Compound	Symmetry	Case	Functional	Mean nearest-neighbour distance [Å]	Shortest O–neighbor distance in the first coordination shell [Å]	Maximum first-shell O–neighbour separation r_max [Å]
monoclinic HfO2	No. 14	+2.4% biaxial strain in the (001) plane, other dimensions held	PBEsol	2.098	2.065	2.294